Simulation summary

GaIn2BSb4 [Pmm2, orthorhombic] by DFT (PBEsol) => softest optical mode frequency at q = 0 (negative if unstable) 39.84 cm-1
In2NiCo [P4/mmm, tetragonal] by r2SCAN meta-GGA => softest optical mode frequency at q = 0 (negative if unstable) 110.8 cm-1
La6Sb3Se2S [C2/m], -1.5% uniaxial strain along [010] by CHGNet 0.3.0 (machine-learned potential) => softest optical mode frequency at q = 0 (negative if unstable) 33.80 cm-1
Al2GeO5 [Cmcm, orthorhombic] by DFT (PBEsol) => softest optical mode frequency at q = 0 (negative if unstable) 154.8 cm-1, average electronic part of the relative permittivity 3.437, direction-averaged n(0) 1.854